DFT results

Within r2SCAN, C-for-O substitution with extra H near the interface of a-SiO$_2$ capping a-InGaZnO$_4$ (model 2) (3.4 Å into the a-InGaZnO$_4$ from interface 2) (remark: one site in one model; includes a wider rearrangement of the stack; its depth differs with its charge; the passivant doesn't stay bonded at the defect; an unsure charge correction; not checked against measurements) is found to have an E$_b$(H) referenced to H interstitial 5.0 Å inside a-InGaZnO$_4$, bound > 0, E$_F$ = E$_C$ of a-InGaZnO$_4$ of -0.10 eV.
Cleavage along the (11-20) plane of SiO$_2$ (P3$_1$21, No. 152) (low-quartz structure, puckered cut whose two faces mesh to a depth of 1.05 Å, O atoms topmost on each) was studied in PBEsol on rescaled r2SCAN geometries (remark: not checked against measurements; may be of another magnetic state; may depend on the slab's thickness), where its unrelaxed work of separation (both surfaces combined) equals 7.07 J m-2.
Within r2SCAN, the sodium chloride NaCl (Fm-3m, No. 225) ([110] tensile deformation with full transverse and shear relaxation) is found to have a [001] lateral strain at a longitudinal tensile strain of 15% of -2.3 %, a [001] lateral strain at a longitudinal tensile strain of 17.5% of -2.8 %, a [001] lateral strain at a longitudinal tensile strain of 18.1% of -2.9 %, a [001] lateral strain at a longitudinal tensile strain of 18.8% of -3.0 % and a [001] lateral strain at a longitudinal tensile strain of 20% of -3.3 %.
The Ca$_{\mathrm{La}}$-Ca$_{\mathrm{La}}$ associate in rhombohedral LaAlO$_3$ (ground-state configuration in each charge state) was studied in HSE06 (remark: rough, as the host's stress is far from linear; not checked against measurements), where its relaxation volume in charge state 0 equals 0.0 Å^3, its slope of the defect formation energy versus biaxial strain in the (001) plane (tensile positive) for charge state 0 equals 59 meV/%, its lowest slope of formation energy vs. tensile strain among defect orientations, uniaxial stress along [100], charge 0 equals -42 meV/% and its strain sensitivity of the defect formation energy under [100] uniaxial tensile stress, signed maximum over orientations (q = 0) equals 77 meV/%.
Within r2SCAN, the O$_{\mathrm{N}}$-V$_{\mathrm{Al}}$ associate in wurtzite AlN (charge 0, Cs symmetry, atom: the defect's O, with 3 Al as neighbours) (remark: the ground state's spin is unsure) is found to have an on-site force constant along the stiffest axis (all other atoms fixed) of 22.4 eV/Å², a middle eigenvalue of the on-site force-constant matrix with all other atoms held fixed of 20.7 eV/Å² and a lowest eigenvalue of the single-atom Hessian (all other atoms frozen) of 8.21 eV/Å².
Within r2SCAN, the Si$_{\mathrm{Al}}$-Zr$_{\mathrm{Al}}$ associate in sapphire (Al$_2$O$_3$) (ground-state configuration in each charge state) (remark: the pair may not be bound; not checked against measurements) is found to have an algebraically smallest eigenvalue of P$_{ij}$, the elastic dipole tensor, in the +2 charge state with E$_F$ at the valence-band edge (positive if the crystal expands) of 9.7 eV, an intermediate principal value of the force dipole tensor (elastic dipole, positive for dilation of the crystal) in the +2 charge state, E$_F$ at the valence band top of 9.8 eV and a P$_{max}$(q = +2, E$_F$ = E$_{VBM}$), largest eigenvalue of the elastic dipole tensor (positive = expansion) of 21.2 eV.
cation-codoped polar orthorhombic HfO$_2$ containing Sr (3.12% of cation sites) and Nb (6.25% of cation sites) (fully relaxed, single Hf$_{29}$Nb$_2$SrO$_{64}$ SQS) was studied in PBEsol (remark: not checked against measurements), where its direction-averaged optical permittivity equals 5.24.
Within r2SCAN, w-ZnO:Be with Be at 8.33% of cation sites ((0001) growth plane, +3% biaxial strain, disorder represented by a single quasi-random Zn$_{44}$Be$_4$O$_{48}$ supercell) (remark: not checked against measurements) is found to have an open-circuit longitudinal sound velocity along the c axis of 6.14 km/s.
Within B3LYP-D4/C-PCM, the second transition state in the aqueous cleavage of the Si-C bond of SiF3-CH2SiH3 (a cluster model of SiC or SiCO) by HF with H3O⁺ (3 further explicit waters, etchant at 1 mol/L, its parts already together, associative path; at this point: Si-C breaks and H transfer) is found to have a Si–C_LG distance (LG: leaving group) of 1.939 angstrom and a magnitude of the unstable-mode frequency of 566 1/cm.
Within PBEsol on HSE06 geometries, the Hg$_{\mathrm{Ga}}$ defect in monoclinic Ga$_2$O$_3$ (charge +1, spin 1, on the Ga site with 6 O at a mean 2.00 Å, about Cs symmetry, nucleus: Ga with 6 O at 1.91 to 2.13 Å, 3.19 Å from the atom with the most spin, mean of 2 alike) is found to have a C$_Q$(⁶⁹Ga) of 12.9 MHz and a net unpaired spin inside the atomic Voronoi polyhedron of -0.003 electrons.
Within r2SCAN+rVV10, a supported cluster of 5 magnesium atoms on bare β-Si$_3$N$_4$(0001) (lowest-energy structure found, unreacted with the surface) (remark: this method missed its lab check; an atom lies within the surface; the intact adatom is only metastable; the surface is metastable, as it has a lower form; the flat form isn't level) is found to have a reaction energy for cluster(N) → cluster(N−1) + isolated adatom, all adsorbed of -1.24 eV.
An ordered monolayer of the alcohol C4H10O (R-OH → RO* + ½ H2, R = butyl) on clean Rh(111) was studied in rev-vdW-DF2 (remark: not checked against measurements; a small difference, which magnifies errors), where its energy change per molecule added on taking the packing density from 4.02 to 4.60 per nm² (negative if energy is released) equals 0.1 eV and its energy change per molecule added on taking the packing density from 4.60 to 5.36 per nm² (negative if energy is released) equals -0.2 eV.
a vacant Ga site near the interface of an amorphous Al$_2$O$_3$ overlayer on amorphous InGaZnO$_4$ (2.2 Å into the a-InGaZnO$_4$ from interface 1) was studied in HSE06 (remark: one site in one model; a metastable level; the glass itself may hold the carrier; includes a wider rearrangement of the stack; this method missed its lab check), where its +2/+1 CTL referenced to the VBM of amorphous InGaZnO$_4$ equals 0.93 eV.
Within r2SCAN+rVV10, the reaction Hf-O + H2S → Hf-SH + H-O of one molecule with one Hf-O bond in amorphous HfSiO4 (at one 2.02 Å bond picked as typical, with the attacked Hf bonded to 6 O, and the leaving O to 3 Hf at angles of 113° and 147° to the bond, at the transition state) (remark: a learned potential made the glass; other bonds change too; the attacked bond doesn't fully break) is found to have an atoms-in-molecules (AIM) charge on the Hf undergoing attack of 2.62 e, a net atomic charge of the leaving O from Bader analysis of -1.28 e, a QTAIM charge of the molecule's S atom of -0.26 e and a q$_{Bader}$(transferred H) of 0.26 e.
Within ωB97M-V/SMD//B3LYP-D4, the HfO$_2$ model cluster Hf(OH)$_3$-OHf(OH)$_3$ at the second intermediate of its hafnium–oxygen bond cleavage by HF in aqueous medium (1 further explicit water, etchant at 1 mol/L, a path on which the metal first binds the new group; at this point: with the bond whole and a new group other than water on the metal) is found to have a Hf-O Wiberg bond order (bond to the leaving group) of 0.45, a q$_{IAO}$(central Hf) of 1.85 e, an intrinsic atomic orbital (IAO) charge of the departing oxygen of -0.82 e and a Wiberg index of the Hf–F bond just formed of 0.68.
Within harmonic transition-state theory on r2SCAN+rVV10//rev-vdW-DF2, the reaction CuI* + Zn* → ZnI* + Cu* on Cu(111) (remark: the same calculation in rev-vdW-DF2 missed its lab check on barriers; no saddle, and the path may rise further) is found to have a lg(k$_f$/s⁻¹) at 200 °C, site-normalised, unit coverages of 10.4.
Within rev-vdW-DF2, the band of the symmetric C-H stretch of CH3 bonded to Ga (one mode per cell) at the reacting site after the step GaMe3 → GaMe2* + Me* on clean Mo(110) (supercell cross-section 1.1 nm²) (remark: the product may have lower forms) is found to have an avg. bond length (stretching bonds) of 1.101 angstrom.
the F_O defect in a-In-Ga-Zn-O with a cation ratio of In:Ga:Zn = 3:1:2 (threefold O site in the pristine host, with Ga at 1.80 Å and In at 2.07 and 2.24 Å) was studied in HISS (remark: a learned potential made the glass; not checked against measurements; one site in one model), where its Fermi level, counted upwards from the conduction band minimum, at which the ion takes two electrons and parts into a neutral O vacancy and a distant ion (charge +1) equals 0.09 eV.
Vacancy-assisted Si migration in Au-Al compound AuAl$_2$ (Fm-3m, No. 225) (replacing aluminum, with an aluminum-site vacancy as its partner) was studied in optB86b-vdW on r2SCAN geometries (remark: not checked against measurements), where its impurity–vacancy binding energy (positive if attractive) equals 0.22 eV.
breaking of the Ga–As bond in the GaAs model compound Ga(OH)$_2$(H$_2$O)-AsH$_2$ by ethanoic acid under aqueous conditions (3 extra explicit H2O, [etchant] = 1 M, incoming ligand coordinates to the metal first) was studied in ωB97M-V/SMD//B3LYP-D4 (remark: this method missed its lab check; the metal has fewer neighbors than in many solids, so may react far more easily than its film; the metal may hold too few waters; ωB97M-V's barriers on metals are below measured ones), where its ΔG‡ at 25 °C (maximum rise in G from the reactants or any prior minimum) equals 77.5 kJ/mol and its log10(k$_{Eyring}$/s⁻¹) per bond at 25 °C with 1 mol/L etchant equals -0.8.
solid Fe(C8H10O4)(CO)3 (C8H10O4 has SMILES C=C(C(=C)C(=O)OC)C(=O)OC) (molecular solid, P21/c, 4 f.u. per primitive cell) was studied in rev-vdW-DF2, where its mean bond length ⟨d(Fe–C)⟩ equals 1.950 angstrom, its shortest non-bonded O...H distance between molecules equals 2.18 angstrom, its shortest intermolecular d(H···H) equals 2.24 angstrom, its shortest non-bonded O...C distance between molecules equals 3.18 angstrom and its shortest non-bonded Fe...O distance between molecules equals 4.10 angstrom.
An O atom (bonded to 2 Ga and 1 Zn; 3.02 Å from the defect) at an O vacancy (charge +2; the missing O was bonded to 3 Ga; nearest metals Ga at 1.5 Å, Ga at 2.0 Å, Ga at 2.8 Å, Ga at 3.0 Å and Ga at 3.4 Å) in amorphous gallium-zinc oxide (5:1 Ga:Zn) was studied in r2SCAN (remark: not checked against measurements; a learned potential made the glass; without the cell's charged background, about 0.2 eV higher per unit of positive charge; with the core hole its sign may differ), where its initial-state oxygen 1s core-electron binding energy minus its mean value in the film without defects equals -0.80 eV and its defect-induced initial-state shift in the O 1s binding energy of the same atom equals -0.89 eV.
Within ωB97X-D3(BJ), the gas-phase oxidative addition Rh(EtCp) + PH3 → RhH(EtCp)(PH2) is found to have a Hirshfeld partial charge on the Rh atom of the first reactant of 0.23 e, a d(P–H) of the reacting bond in the second reactant of 1.42 angstrom, a Mayer bond order of the second reactant's reacting phosphorus–hydrogen bond of 0.98 and a Hirshfeld partial charge on the P atom of the second reactant of 0.02 e.
Within PBEsol (partly with r2SCAN force constants) + T-matrix and Boltzmann transport, the C$_{\mathrm{Be}}$ defect in α-BeO (C shifted off its lattice site (interstitial-like, adjacent vacancy), net defect charge -2, no phonon scattering by carriers, direction-averaged) (remark: the same calculation in r2SCAN missed its lab check on dopants that give free carriers; the defect's scattering is probably a little low) is found to have a lattice thermal conductivity κ$_L$ (300 K, 1e17 defects/cm³) of 370 W/m-K, a lattice component of the thermal conductivity at 300 K with 1 × 10¹⁸ defects per cm³ of 361 W/m-K, a lattice thermal conductivity at 300 K for a defect concentration of 1 × 10¹⁹ cm⁻³ of 294 W/m-K, a lattice thermal conductivity at 300 K for a defect concentration of 1 × 10²⁰ cm⁻³ of 127 W/m-K and a phonon heat conductivity for 1 × 10²¹ defects per cubic centimeter at 300 K of 37.5 W/m-K.
Within PBEsol on HSE06 geometries, the Zr$_{\mathrm{In}}$-V$_{\mathrm{In}}$ associate in bixbyite In$_2$O$_3$ (Ia-3, No. 206) (charge -1, spin 1/2, on the In site with 6 O at a mean 2.18 Å and the In site with 6 O at a mean 2.19 Å, about C1 symmetry, nucleus: In with 6 O at 2.12 to 2.22 Å, 2.16 Å from the atom with the most spin) (remark: this charge is never the stable one; the isotropic part lacks core polarization) is found to have an isotropic part of the ¹¹⁵In hyperfine interaction of -126 MHz and a b(¹¹⁵In) (A∥ = a + 2b) of -1.58 MHz.
An H atom (neighbours Ga at 1.71 Å (which has 3 O), Zn at 1.83 Å (3 O), Zn at 2.23 Å (4 O); nearest O at 2.40 and 2.59 Å) at an O vacancy holding one H (charge -1; as H on metal; the missing O was bonded to 2 Ga and 1 Zn; nearest metals Ga at 1.4 Å, Ga at 1.6 Å, Zn at 1.7 Å, Zn at 3.2 Å and Zn at 3.3 Å) in amorphous gallium-zinc oxide (1:5 Ga:Zn) was studied in LAK on r2SCAN geometries (remark: such values missed their lab check, which had only other elements; a learned potential made the glass; it may ionize in a larger cell; metals trap two of the electrons, and in HSE06 such forms are almost never as stable as charge +1), where its ²H C_Q equals 0.035 MHz and its EFG asymmetry parameter η equals 0.58.
Within PBEsol, randomly placed Nb atoms on Ru sites in Ru (P63/mmc) (12.0 per 100 lattice sites) is found to have a DOS at E$_F$ of 0.82 states/(eV atom).
Within HSE06 (relaxed in HSE06), interstitial H in amorphous SnO2 (156-atom sample no. 1, Fermi level at the conduction band minimum, against ½H2) (remark: a learned potential made the glass; not checked against measurements) is found to have a formation energy at the most stable site in charge state +1 of -1.79 eV and a formation energy E$_f$ at the most favorable site for charge -1, with the -1 state restricted to the hydride of 0.70 eV.
Within HSE06, C on Ga's site with added H near the interface of Si3N4 on the polar faces of GaN (distance from interface 1 0.5 Å, within GaN, (0001) Ga-face in contact with Si$_3$N$_4$) (remark: one site in one model; not checked against measurements) is found to have an energy gain upon attaching an isolated hydrogen atom with the electron chemical potential at the VBM of GaN of 5.03 eV and an energy cost of removing the bound H as a free atom with E$_F$ at mid-gap of GaN of 3.42 eV.
Within r2SCAN+rVV10, (Y, V):HfO$_2$, antipolar orthorhombic Pbca, Y/(all cations) = 9.38%, V/(all cations) = 9.38% (fully relaxed, single Hf$_{26}$Y$_3$V$_3$O$_{64}$ SQS) is found to have an average Bader charge per Y atom of 2.25 e, an average Bader charge per Hf atom of 2.73 e, an average Bader charge per V atom of 2.35 e and an average Bader charge per O atom of -1.32 e.
The Si$_{\mathrm{Ga}}$-V$_{\mathrm{As}}$ associate in zinc-blende GaAs (F-43m, No. 216) (Q = +1, S = 1/2, point group ~Cs) was studied in PBEsol on HSE06 geometries (remark: this charge is never the stable one), where its total spin population on the As atoms equals 0.38 electrons, its total spin population on the Ga atoms equals 0.27 electrons and its total spin population on the Si atoms equals 0.35 electrons.
the zirconium nitride ZrN (Fm-3m, No. 225) (under [100] uniaxial compressive stress) was studied in r2SCAN, where its strain energy at 0.8% compressive strain equals 1.3 meV/atom, its strain energy at 2% compressive strain equals 8.2 meV/atom, its strain energy at 4% compressive strain equals 35.7 meV/atom, its strain energy at 6% compressive strain equals 88.3 meV/atom, its strain energy at 8% compressive strain equals 172.1 meV/atom and its strain energy at 10% compressive strain equals 293.9 meV/atom.